Calculated properties

La3Pt2CuIn3(10-10) slab (P-62m), 6.7 Å slab by r2SCAN meta-GGA => work function φ 2.60 eV
SnGeSe4, Sb substituting for Sn in a sheet, 1 in 4 by DFT (PBEsol) (remark: doubtful) => work function φ 5.49 eV